Simulation summary

Al1 Mo1 (Pmma, No. 51) (in the MoPt lattice) was studied in r2SCAN, where its ⟨d_NN⟩ equals 2.678 Å and its mean distance between the aluminum site and the 12 closest atoms equals 2.781 Å.
Ag1 Ca1 Cs1 H4 (I4mm, No. 107) was studied in r2SCAN, where its m_e* equals 1.64 mₑ.
B2 N1 P1 (I-42d, No. 122) was studied in AM05, where its reciprocal of the direction-averaged inverse hole effective mass equals 0.976 mₑ.
NaFeS3 (R-3) was studied in HSE06, where its formation energy equals -0.17 eV/atom.
LaOs2Al2B (P4/mmm) was studied in RPA@r2SCAN, where its formation energy equals -0.53 eV/atom.
Within r2SCAN, I1 K1 O6 Sr2 (R-3, No. 148) (-0.75% biaxial strain parallel to (11-20)) is found to have a V/N of 15.3 A^3/atom.
ZrCu2 (Cmcm) was studied in LDA, where its near-Fermi-level density of states (DOS, window half-width ≈ 0.2 eV) equals 0.973 states/eV per atom.
Ba1 Mn2 O1 Sb2 (P4/mmm, No. 123) was studied in PBEsol, where its net magnetization equals 0.00 μB/atom.
Within r2SCAN, Ga1 Li1 S1 Te1 (I2_12_12_1, No. 24) is found to have a V/N of 24.5 A^3/atom.
Au1 Si1 Sr1 (P-6m2, No. 187) was studied in PBEsol, where its bulk elastic modulus equals 68 GPa.
BaAuSn (P-6m2) was studied in SevenNet-0 (machine-learned potential), where its lowest q = 0 optical phonon frequency ν_opt (minus sign if imaginary) equals 34.22 cm-1.
Within r2SCAN, Si2 Ti1 V1 (Pmn2_1, No. 31) is found to have a V/N of 13.8 A^3/atom.
Au1 S8 Sc5 (F-43m, No. 216) was studied in PET-OMAD-S+D3(BJ) (machine-learned potential) (remark: without LO-TO splitting), where its highest-frequency Γ mode without LO–TO splitting equals 400 cm-1.
Ti3NbCN3 (R3m) was studied in r2SCAN, where its formation energy equals -1.59 eV/atom.
Within RS-DDH, Ga1 In2 N4 Y1 (P-42m, No. 111) is found to have a calculated direct band gap of 1.981 eV.
Sr4ZnAu (P4/mmm) was studied in PET-OMat-S (machine-learned potential), where its Voigt–Reuss–Hill shear modulus equals 4.70 GPa, its VRH-averaged elastic modulus E equals 12.98 GPa, its elastic constant C11 equals 25.33 GPa, its elastic constant C12 equals 21.67 GPa, its elastic constant C13 equals 8.14 GPa and its elastic constant C33 equals 36.84 GPa.
In1 N4 Sc2 Y1 (Cmmm, No. 65) (-0.5% biaxial strain parallel to (001)) was studied in PBEsol, where its V/N equals 12.2 A^3/atom.
Bi1 Cd1 I6 Rb1 (P312, No. 149) (under 4.5 GPa pressure) was studied in r2SCAN+D3(BJ)-ATM, where its direction-averaged optical dielectric constant equals 4.972, its isotropically averaged refractive index n(λ → ∞) equals 2.230 and its optical birefringence (extraordinary minus ordinary) equals -0.111.
Ag1 Au1 La2 (Amm2, No. 38) was studied in revTPSS (remark: doubtful: it includes the strain energy of another functional's geometry), where its formation energy equals -0.45 eV/atom.
Within r2SCAN, Cu1 La2 Sr1 (P4mm, No. 99) is found to have a near-Fermi-level density of states (DOS, window half-width ≈ 0.2 eV) of 1.130 states/eV per atom, an average band velocity magnitude at E_F of 2.733 10⁵ m/s, a ħω_p (directional average) of 3.086 eV, a Drude ħω_p (ab-plane component) of 3.243 eV, an ω_p ∥ c of 2.744 eV and an orientation-averaged ρλ product of 19.95 10⁻¹⁶ Ω m².
Within HSE06, Ga2 Ni4 Y1 Zr1 (P-6m2, No. 187) is found to have a formation energy of -0.60 eV/atom.
When MgGeO3 (phase not stated) is measured, the formation enthalpy is -1208.3 kJ/mol (298 K). post-perovskite MgGeO3 (Cmcm) was studied in r2SCAN+D3(BJ), where its formation energy equals -2.27 eV/atom.
ZnRh2In (Fm-3m) was studied in CHGNet 0.3.0 (machine-learned potential) (remark: without LO-TO splitting), where its highest-frequency Γ mode without LO–TO splitting equals 129 cm-1.
Ag1 Bi1 In2 Sn1 (P3m1, No. 156) was studied in HISS, where its lowest q = 0 optical phonon frequency ν_opt (minus sign if imaginary) equals 51.69 cm-1.